Task: estimate the PBEsol result for a neutral C vacancy (next to 3 Hf and 3 Ti) in Hf2WTiC4 in R3m (32-atom cell).
Answer: density of states within about 0.4 eV of the Fermi level 0.284 states/eV per atom

Q: What does HSE06 give for Sc5Ru4Pt in P4/mmm (remark: doubtful: it includes the strain energy of another functional's geometry)?
A: The formation energy is -0.90 eV per atom.